Calculated properties

crystal & space group & case & functional & remark & result & observed \\
\hline
GaAlP2 & P3m1 & -1% biaxial strain in the (0001) plane & PBEsol on HSE06 bands+SOC & - & electron mobility averaged over all directions at 300 K 435.4 cm²/Vs; average electron mobility μ_e parallel to the strain plane at 300 K 407.5 cm²/Vs; electron mobility perpendicular to the strained plane at 300 K 491.1 cm²/Vs; hole mobility μ_h at 300 K (averaged over directions) 184.4 cm²/Vs; ⟨μ_h⟩ in the strained plane (300 K) 216.0 cm²/Vs; 300 K hole mobility in the direction normal to the strained plane 121.1 cm²/Vs & - \\
YAlN2 & P3m1, trigonal & - & PBEsol on HSE06 bands+SOC & - & electron mobility averaged over all directions at 300 K 357.1 cm²/Vs; electron mobility perpendicular to the c axis at 300 K 401.4 cm²/Vs; electron mobility (∥ c, 300 K) 268.3 cm²/Vs; average electron mobility μ_e parallel to the strain plane at 300 K 401.4 cm²/Vs; electron mobility perpendicular to the strained plane at 300 K 268.3 cm²/Vs & - \\
MgZnO2 & R-3m, rhombohedral & uniaxial strain ε = +1.6% along [1-100] & PBEsol on HSE06 bands+SOC & - & electron mobility averaged over all directions at 300 K 224.4 cm²/Vs; electron mobility along the stress direction at 300 K 209.8 cm²/Vs; average electron mobility perpendicular to the stress at 300 K 231.6 cm²/Vs & - \\
ScInN2 & R3m, rhombohedral & biaxial ε_∥ = +0.8%, (0001) plane & PBEsol on HSE06 bands+SOC & - & electron mobility averaged over all directions at 300 K 812.3 cm²/Vs; average electron mobility μ_e parallel to the strain plane at 300 K 901.2 cm²/Vs; electron mobility perpendicular to the strained plane at 300 K 634.3 cm²/Vs; hole mobility μ_h at 300 K (averaged over directions) 24.76 cm²/Vs; ⟨μ_h⟩ in the strained plane (300 K) 34.75 cm²/Vs; 300 K hole mobility in the direction normal to the strained plane 4.799 cm²/Vs & - \\
Zn2STe & P-4m2, tetragonal & biaxial ε_∥ = +3.6%, (001) plane & PBEsol on HSE06 bands+SOC & - & electron mobility averaged over all directions at 300 K 504.1 cm²/Vs; average electron mobility μ_e parallel to the strain plane at 300 K 481.9 cm²/Vs; electron mobility perpendicular to the strained plane at 300 K 548.5 cm²/Vs; hole mobility μ_h at 300 K (averaged over directions) 104.8 cm²/Vs; ⟨μ_h⟩ in the strained plane (300 K) 124.4 cm²/Vs; 300 K hole mobility in the direction normal to the strained plane 65.60 cm²/Vs & - \\
Y2AlN3 & P-3m1, trigonal & - & PBEsol on HSE06 bands+SOC & - & electron mobility averaged over all directions at 300 K 454.8 cm²/Vs; electron mobility perpendicular to the c axis at 300 K 457.2 cm²/Vs; electron mobility (∥ c, 300 K) 449.9 cm²/Vs; hole mobility μ_h at 300 K (averaged over directions) 246.8 cm²/Vs; μ_h (⊥ c, 300 K) 167.2 cm²/Vs; mobility of holes in the c direction at 300 K 406.0 cm²/Vs & - \\
TiSiC2 & R3m, rhombohedral & biaxial ε_∥ = +0.75%, (0001) plane & PBEsol on HSE06 bands+SOC & doubtful & electron mobility averaged over all directions at 300 K 66.83 cm²/Vs; average electron mobility μ_e parallel to the strain plane at 300 K 70.56 cm²/Vs; electron mobility perpendicular to the strained plane at 300 K 59.37 cm²/Vs & - \\
GaInN2 & P-4m2, tetragonal & - & PBEsol on HSE06 bands+SOC & - & electron mobility averaged over all directions at 300 K 2905 cm²/Vs; electron mobility perpendicular to the c axis at 300 K 3013 cm²/Vs; electron mobility (∥ c, 300 K) 2689 cm²/Vs; hole mobility μ_h at 300 K (averaged over directions) 121.4 cm²/Vs; μ_h (⊥ c, 300 K) 129.2 cm²/Vs; mobility of holes in the c direction at 300 K 105.8 cm²/Vs & - \\
GaBP2 & R3m, rhombohedral & shear strain of +1.8% between the [0001] and [1-100] directions & PBEsol on HSE06 bands+SOC & - & electron mobility averaged over all directions at 300 K 611.2 cm²/Vs; hole mobility μ_h at 300 K (averaged over directions) 523.0 cm²/Vs & - \\
cubic boron arsenide & F-43m, cubic & 10 GPa & PBEsol on HSE06 bands+SOC & - & electron mobility averaged over all directions at 300 K 1450 cm²/Vs; hole mobility μ_h at 300 K (averaged over directions) 2070 cm²/Vs & - \\
AlBP2 & R3m, rhombohedral & biaxial ε_∥ = -1%, (11-20) plane & PBEsol on HSE06 bands+SOC & doubtful & electron mobility averaged over all directions at 300 K 590.2 cm²/Vs; average electron mobility μ_e parallel to the strain plane at 300 K 554.9 cm²/Vs; hole mobility μ_h at 300 K (averaged over directions) 394.9 cm²/Vs; ⟨μ_h⟩ in the strained plane (300 K) 445.6 cm²/Vs; 300 K hole mobility in the direction normal to the strained plane 293.4 cm²/Vs & - \\
wurtzite zinc sulphide & - & 4 GPa & PBEsol on HSE06 bands+SOC & - & electron mobility averaged over all directions at 300 K 501.6 cm²/Vs; electron mobility perpendicular to the c axis at 300 K 498.7 cm²/Vs; electron mobility (∥ c, 300 K) 507.4 cm²/Vs; hole mobility μ_h at 300 K (averaged over directions) 50.44 cm²/Vs; μ_h (⊥ c, 300 K) 57.26 cm²/Vs; mobility of holes in the c direction at 300 K 36.81 cm²/Vs & ZnS (cubic, F-43m) at ambient pressure: hole mobility 0.001 m²/(V s) (298 K); ZnS (phase not stated) at ambient pressure: electron mobility 0.014 m²/(V s), or 140 cm²/(V s) (300 K, highest observed), hole mobility 10 cm²/(V s) (300 K, high-purity), hole mobility 10 cm²/(V s) (300 K, high purity); ZnS (wurtzite, P63mc) at ambient pressure: electron mobility 165 cm²/(V s) (along c, drift mobility); ZnS (α, wurtzite, P63mc) at ambient pressure: electron mobility 165 cm²/(V s) (in the basal plane) \\
cubic boron phosphide & - & uniaxial strain ε = +1.2% along [111] & PBEsol on HSE06 bands+SOC & - & electron mobility averaged over all directions at 300 K 1234 cm²/Vs; electron mobility along the stress direction at 300 K 1375 cm²/Vs; average electron mobility perpendicular to the stress at 300 K 1164 cm²/Vs; hole mobility μ_h at 300 K (averaged over directions) 1505 cm²/Vs; μ_h along the stress axis at 300 K 714.4 cm²/Vs; μ_p (⊥ stress, avg., 300 K) 1901 cm²/Vs & unstrained BP (F-43m): electron mobility 120 cm²/(V s) (300 K, drift mobility, purest material); unstrained BP (sphalerite, F-43m): hole mobility 70 cm²/(V s) (300 K, low-temperature form) \\
zinc silicon nitride (ZnSiN2) & R3m, rhombohedral & biaxial ε_∥ = -0.75%, (0001) plane & PBEsol on HSE06 bands+SOC & - & electron mobility averaged over all directions at 300 K 735.7 cm²/Vs; average electron mobility μ_e parallel to the strain plane at 300 K 851.6 cm²/Vs; electron mobility perpendicular to the strained plane at 300 K 503.9 cm²/Vs; hole mobility μ_h at 300 K (averaged over directions) 43.89 cm²/Vs; ⟨μ_h⟩ in the strained plane (300 K) 61.10 cm²/Vs; 300 K hole mobility in the direction normal to the strained plane 9.460 cm²/Vs & - \\
AgPN2 & I-42d, tetragonal & - & PBEsol on HSE06 bands+SOC & - & electron mobility averaged over all directions at 300 K 231.1 cm²/Vs; electron mobility perpendicular to the c axis at 300 K 242.5 cm²/Vs; electron mobility (∥ c, 300 K) 208.2 cm²/Vs; hole mobility μ_h at 300 K (averaged over directions) 37.39 cm²/Vs; μ_h (⊥ c, 300 K) 36.80 cm²/Vs; mobility of holes in the c direction at 300 K 38.56 cm²/Vs & - \\
cassiterite (tin dioxide) & - & - & PBEsol on HSE06 bands+SOC & - & electron mobility averaged over all directions at 300 K 345.3 cm²/Vs; electron mobility perpendicular to the c axis at 300 K 296.3 cm²/Vs; electron mobility (∥ c, 300 K) 443.4 cm²/Vs & electron mobility 260 cm²/(V s) (approximate), electron mobility 260 cm²/(V s), electron mobility 260 cm²/(V s) (single crystal, undoped) \\
zinc-blende cadmium telluride & F-43m, cubic & - & PBEsol on HSE06 bands+SOC & - & electron mobility averaged over all directions at 300 K 1279 cm²/Vs; average electron mobility μ_e parallel to the strain plane at 300 K 1279 cm²/Vs; electron mobility perpendicular to the strained plane at 300 K 1279 cm²/Vs; hole mobility μ_h at 300 K (averaged over directions) 101.1 cm²/Vs; ⟨μ_h⟩ in the strained plane (300 K) 101.1 cm²/Vs; 300 K hole mobility in the direction normal to the strained plane 101.1 cm²/Vs & electron mobility 1050 cm²/(V s) (zincblende, 300 K, high purity), hole mobility 104 cm²/(V s) (300 K) \\
antifluorite lithium selenide & - & 3 GPa & PBEsol on HSE06 bands+SOC & - & electron mobility averaged over all directions at 300 K 170.0 cm²/Vs; hole mobility μ_h at 300 K (averaged over directions) 42.65 cm²/Vs & - \\
MgCdSe2 & P3m1, trigonal & - & PBEsol on HSE06 bands+SOC & - & electron mobility averaged over all directions at 300 K 392.0 cm²/Vs; electron mobility perpendicular to the c axis at 300 K 406.4 cm²/Vs; electron mobility (∥ c, 300 K) 363.1 cm²/Vs; hole mobility μ_h at 300 K (averaged over directions) 32.71 cm²/Vs; μ_h (⊥ c, 300 K) 43.22 cm²/Vs; mobility of holes in the c direction at 300 K 11.68 cm²/Vs & - \\
zinc-blende beryllium sulfide & - & - & PBEsol on HSE06 bands+SOC & - & electron mobility averaged over all directions at 300 K 564.5 cm²/Vs; hole mobility μ_h at 300 K (averaged over directions) 153.2 cm²/Vs & - \\
zinc-blende cadmium sulphide & - & biaxial ε_∥ = -1%, (111) plane & PBEsol on HSE06 bands+SOC & - & electron mobility averaged over all directions at 300 K 387.0 cm²/Vs; average electron mobility μ_e parallel to the strain plane at 300 K 380.7 cm²/Vs; electron mobility perpendicular to the strained plane at 300 K 399.5 cm²/Vs; hole mobility μ_h at 300 K (averaged over directions) 33.16 cm²/Vs; ⟨μ_h⟩ in the strained plane (300 K) 39.42 cm²/Vs; 300 K hole mobility in the direction normal to the strained plane 20.65 cm²/Vs & unstrained CdS (P63mc): hole mobility 0.005 m²/(V s) (300 K, pure); unstrained CdS (sphalerite, F-43m): electron mobility 20 cm²/(V s) \\
α-MgH2 & P42/mnm & at 2.5 GPa & PBEsol on HSE06 bands+SOC & - & electron mobility averaged over all directions at 300 K 149.1 cm²/Vs; electron mobility perpendicular to the c axis at 300 K 144.8 cm²/Vs; electron mobility (∥ c, 300 K) 157.6 cm²/Vs & - \\
rutile germania & - & biaxial ε_∥ = -1.5%, (001) plane & PBEsol on HSE06 bands+SOC & - & electron mobility averaged over all directions at 300 K 417.2 cm²/Vs; average electron mobility μ_e parallel to the strain plane at 300 K 365.3 cm²/Vs; electron mobility perpendicular to the strained plane at 300 K 521.1 cm²/Vs & - \\
zinc-blende ZnSe & F-43m, cubic & - & PBEsol on HSE06 bands+SOC & - & electron mobility averaged over all directions at 300 K 799.4 cm²/Vs; average electron mobility μ_e parallel to the strain plane at 300 K 799.4 cm²/Vs; electron mobility perpendicular to the strained plane at 300 K 799.4 cm²/Vs; hole mobility μ_h at 300 K (averaged over directions) 77.03 cm²/Vs; ⟨μ_h⟩ in the strained plane (300 K) 77.03 cm²/Vs; 300 K hole mobility in the direction normal to the strained plane 77.03 cm²/Vs & electron mobility 0.053 m²/(V s) (300 K), hole mobility 28 cm²/(V s) (298 K) \\